Simulation summary

Formula; Space group; Case; Functional; Result
HfGeO4 (hafnium germanate); P2/c; in the HfTiO4 lattice; PBEsol; "mean nearest-neighbour (NN) spacing 1.935 Å; average distance from the Ge site to its 6 nearest neighbors 1.951 Å"
W2Se3Te; P3m1; +2.4% axial strain along [1-100] at fixed cross-section; rev-vdW-DF2; "mean nearest-neighbour (NN) spacing 2.585 Å; minimum first-shell coordination distance d_min of W 2.553 Å; first-shell W bond distance (max.) 2.734 Å"
GaSe; -; sheet, +0.5% uniaxial strain along a shortest lattice vector; r²SCAN; "mean nearest-neighbour (NN) spacing 2.452 Å; geometric thickness (center to center of the outermost atoms) 4.748 Å; minimum first-shell coordination distance d_min of Se 2.463 Å; first-shell Se bond distance (max.) 2.467 Å; lateral strain ε_lat (in-plane) -0.124 %"
MoAlN2; P4/mmm; on the lattice of MoVN2; PBEsol; "mean nearest-neighbour (NN) spacing 2.098 Å; average distance from the Al site to its 6 nearest neighbors 2.099 Å"
W2C; Pbcn; -2.4% biaxial strain in the (001) plane, other dimensions held; PBE; "mean nearest-neighbour (NN) spacing 2.080 Å; minimum first-shell coordination distance d_min of C 2.080 Å; first-shell C bond distance (max.) 2.099 Å"
GeO2 (germania); P6222; in the TiO2 lattice; r²SCAN; "mean nearest-neighbour (NN) spacing 1.802 Å; average distance from the Ge site to its 4 nearest neighbors 1.802 Å"
SnTe (tin(II) telluride); R-3m; in the GeTe lattice; PBEsol; "mean nearest-neighbour (NN) spacing 2.969 Å; average distance from the Sn site to its 6 nearest neighbors 2.969 Å"
TiTe2 (titanium ditelluride); -; sheet, +2.4% in-plane biaxial strain; PBE; "mean nearest-neighbour (NN) spacing 2.797 Å; geometric thickness (center to center of the outermost atoms) 3.411 Å; minimum first-shell coordination distance d_min of Te 2.797 Å; first-shell Te bond distance (max.) 2.797 Å"